Simulation summary

Within DFT (PBEsol), RuPt (P4/mmm) (remark: without LO-TO splitting) is found to have a highest zone-center phonon frequency of 213 cm-1.
Within rVV10, HfVPtS6 (Cm) (remark: without LO-TO splitting) is found to have a highest zone-center phonon frequency of 343 cm-1.
Within MACE-MPA-0 (machine-learned potential), InGa6N5As2 (R3m) (remark: without LO-TO splitting) is found to have a highest zone-center phonon frequency of 660 cm-1.
ordered ScP0.8Sb0.2 (R-3m) was studied in SevenNet-l3i5 (machine-learned potential) (remark: without LO-TO splitting), where its highest zone-center phonon frequency equals 301 cm-1.
Within MACE-MPA-0 (machine-learned potential), ordered Ga0.375Al0.625Sb0.875As0.125 (R3m) (remark: without LO-TO splitting) is found to have a highest zone-center phonon frequency of 317 cm-1.
Within DFT (PBEsol), In2BiS (R-3m) (remark: without LO-TO splitting) is found to have a highest zone-center phonon frequency of 128 cm-1.
Within SevenNet-l3i5 (machine-learned potential), La2FeNiO6 (R-3) (remark: without LO-TO splitting) is found to have a highest zone-center phonon frequency of 471 cm-1.
ordered PbCd0.5Hg0.5Se2 (I-42m) was studied in DFT-LDA (remark: without LO-TO splitting), where its highest zone-center phonon frequency equals 182 cm-1.